At the GGA-PBEsol level, Al2NiFe (space group Fm-3m) shows a net magnetization of 0.00 μ_B/atom.